First-principles data

H/GaN(0001) (adsorbed H outside the reacting site, 1 In atom in the nearest like top-layer site not bonded to it), reaction NH2* + H* → NH3(g) (recombinative desorption) at two neighbouring top atoms (Ga-NH2 and Ga-H), three-quarters of the surface atoms H-terminated, A = 1.05 nm² per cell by r2SCAN+rVV10 => TS distance between the N and H atoms that become bonded 1.41 Å, TS bond length of the Ga–H bond that is cleaved 1.82 Å, TS bond length of the Ga–N bond that is cleaved 1.94 Å, lower bound on the imaginary mode frequency at the first-order saddle point 1206 1/cm
m-HfO2 (space group P21/c) with uncompensated oxygen vacancies at 1.56% of oxygen sites, in its most stable orientation for a coherent match to the (001) plane of the polar polymorph under -2% biaxial strain, Hf32O63 supercell by DFT-LDA (remark: not checked against measurements) => minimum pseudocubic lattice parameter 4.877 Å, intermediate axis length of the pseudocubic unit cell 5.078 Å, longest edge of the pseudocubic cell 5.281 Å
reaction CN* → C* + N* on Si-terminated CoSi2(111) precovered with 16.1 Si per nm², 1.12 nm² surface supercell by RPBE//rev-vdW-DF2 (remark: the saddle has no imaginary mode on a rigid slab; the surface itself rearranges) => energy barrier for the surface reaction from the adsorbed initial state 2.48 eV, change in apparent activation energy relative to the clean surface, both measured from the gas phase -0.10 eV
otherwise Cl-covered Si(001)-2×1, reaction SiH4(g) → SiH3* + H* (dissociative adsorption) at the two atoms of one dimer (bare Si and bare Si), 2.36 nm² cell by RPBE//r2SCAN+rVV10 (remark: r2SCAN+rVV10 missed its lab check on barriers) => surface reaction barrier from the adsorbed reactant, E_act 0.26 eV, transition-state energy relative to the separated reactants 0.24 eV, barrier for the reverse reaction 1.92 eV